Computed values

Calculations on an O vacancy with added NH near the interface of amorphous SiO2 on β-Ga2O3(-201) (1.0 Å into the β-Ga2O3 from interface 1) with DFT-HSE06 (remark: one site in one model; the passivant doesn't stay bonded at the defect) yield a net spin moment (charge state +1) of 1 μB and a largest Hirshfeld spin of one atom, on N (charge state +1) of 0.73 μB.
Calculations on Si on Ga's site with added H near the interface of Al2O3 on Al0.25Ga0.75N(0001) (Ga-face Al<sub>0.25</sub>Ga<sub>0.75</sub>N(0001)/Al<sub>2</sub>O<sub>3</sub>, interface no. 1, 3.4 Å on the Al<sub>0.25</sub>Ga<sub>0.75</sub>N side) with DFT-HSE06 (remark: one site in one model; the passivant doesn't stay bonded at the defect) yield a net spin moment (charge state +1) of 1 μB and a largest Hirshfeld spin of one atom, on Ga (charge state +1) of 0.35 μB.
Calculations on an isolated H atom on unsupported graphene with a DV defect (transition-state structure for through-plane transport) with HSE06-D3(BJ) on r2SCAN+rVV10 geometries (remark: the spin state depends on the k-mesh) yield a net spin moment of 1 μB.
Calculations on Zn_In + H near the interface of amorphous HfO<sub>2</sub> on amorphous In<sub>2</sub>O<sub>3</sub> (3.1 Å into the a-In<sub>2</sub>O<sub>3</sub> from interface 1) with DFT-HSE06 (remark: one site in one model; its depth differs with its charge) yield a net spin moment (charge state 0) of 0.00 μB.
With DFT-HSE06, we obtain for a single Si vacancy in the near-interface region of Si<sub>3</sub>N<sub>4</sub> on (001)-oriented Si (depth 3.8 Å in Si (interface 1), site coordinated by 4 Si) (remark: one site in one model) a net spin moment (charge state +2) of 0.00 μB and a shortest distance across the vacancy, Si-Si (charge state +2) of 2.45 Å.
With DFT-HSE06, we obtain for interstitial H near the interface of ZrO2/SiO2 on Si(001) (0.3 Å into the amorphous SiO2 from interface 4, the lower (001) face of Si against SiO2, bonded to 1 O at charge +1, bonded to 1 Si at charge -1) (remark: one site in one model) a net spin moment (charge state 0) of 1 μB, a length of the H atom's shortest bond, to Si (charge state 0) of 1.551 Å, an intrinsic atomic orbital (IAO) charge of the H atom (charge state 0) of -0.13 e and a largest Hirshfeld spin of one atom, on Si (charge state 0) of 0.24 μB.
With DFT-HSE06, we obtain for a regular Si-Si bond with added H and F near the interface of SiO2 on Si0.75Ge0.25(001) strained to Si (located in Si<sub>0.75</sub>Ge<sub>0.25</sub>, interface 1 at a distance of 1.6 Å) (remark: one site in one model; its depth differs with its charge) a net spin moment (charge state 0) of 0.00 μB.
With DFT-HSE06, we obtain for interstitial H near the interface of amorphous Al2O3 on ZnO(11-20) (distance to interface 1 = 1.9 Å, in a-Al<sub>2</sub>O<sub>3</sub>, CN(O) = 1 at q = +1, CN(Al) = 1 at q = -1) (remark: one site in one model) a net spin moment (charge state +1) of 0.00 μB, a length of the H atom's shortest bond, to O (charge state +1) of 0.989 Å and an intrinsic atomic orbital (IAO) charge of the H atom (charge state +1) of 0.39 e.
With DFT-HSE06, we obtain for a complex of one oxygen vacancy and 2 fluorine atoms near the interface of HfO<sub>2</sub> on GaN(0001) (HfO<sub>2</sub>/GaN interface #1 (Ga-polar, (0001)), 0.8 Å on the amorphous HfO<sub>2</sub> side) (remark: one site in one model) a net spin moment (charge state 0) of 0.00 μB.
Calculations on an As dangling bond (backed by two Ga and one As) with added NH2 near the interface of Al2O3 on As-terminated GaAs(001) (bottom As-terminated (001) GaAs/Al<sub>2</sub>O<sub>3</sub> interface #2, site 1.2 Å into GaAs) with DFT-HSE06 (remark: one site in one model; the passivant also bonds to other atoms) yield a net spin moment (charge state -1) of 1 μB and a largest Hirshfeld spin of one atom, on As (charge state -1) of 0.32 μB.
With DFT-HSE06, we obtain for a Sb-substituted Si dangling bond back-bonded to two C and one N near the interface between nitrided SiO<sub>2</sub> and 4H-SiC(11-20) (distance 0.7 Å from interface 1 into 4H-SiC) (remark: one site in one model) a net spin moment (charge state -1) of 1 μB, a length of the Sb atom's shortest bond, to N (charge state -1) of 2.134 Å, an intrinsic atomic orbital (IAO) charge of the Sb atom (charge state -1) of 0.63 e and a largest Hirshfeld spin of one atom, on Sb (charge state -1) of 0.48 μB.
With DFT-HSE06, we obtain for interstitial H near the interface of orthorhombic Hf0.5Zr0.5O2(100) on amorphous Al2O3 (1.4 Å into the amorphous Al2O3 from interface 1, bonded to 1 O at charge +1, bonded to 1 Hf + 1 Zr at charge -1) (remark: one site in one model; its depth differs with its charge) a net spin moment (charge state +1) of 0.00 μB, a length of the H atom's shortest bond, to O (charge state +1) of 0.988 Å and an intrinsic atomic orbital (IAO) charge of the H atom (charge state +1) of 0.39 e.
With DFT-HSE06, we obtain for regular Ge-Ge bond near the GeO<sub>2</sub>/Ge(001) interface (0.8 Å into the Ge from interface 2, at a site bonded to 3 Ge + 1 O) (remark: one site in one model) a net spin moment (charge state 0) of 0.00 μB and a shortest distance across the site, Ge-Ge (charge state 0) of 2.43 Å.
With DFT-HSE06, we obtain for the adsorbed Al atom on suspended monolayer SnSe with the puckered, black-phosphorus-like structure (remark: such sites, shapes and spins missed their lab check) a net spin moment (charge -1) of 0.0 μB, a distance from the Al atom to its nearest neighbour, Se (charge -1) of 2.68 Å, a height of the Al atom above the sheet's outer atomic plane (charge -1) of 1.31 Å and a Bader charge of the Al atom (charge -1) of 0.72 e.
Calculations on interstitial Si near the interface of SiO2 on Si(001) (model 3) (5.4 Å into the Si from interface 1, bonded to 4 Si at charge +2, bonded to 4 Si at charge -1) with DFT-HSE06 (remark: one site in one model; the defect moves or rebonds away from this site) yield a net spin moment (charge state 0) of 0.00 μB, a length of the Si atom's shortest bond, to Si (charge state 0) of 2.314 Å and an intrinsic atomic orbital (IAO) charge of the Si atom (charge state 0) of -0.09 e.
Calculations on a regular O atom (as a self-trapping site) near the interface of amorphous Al2O3 on amorphous InGaZn4O7 (a-Al<sub>2</sub>O<sub>3</sub> side, 3.0 Å from interface 1, site with 2 Al nearest neighbors) with DFT-HSE06 (remark: one site in one model) yield a net spin moment (charge state +1) of 1 μB and a largest Hirshfeld spin of one atom, on O (charge state +1) of 0.63 μB.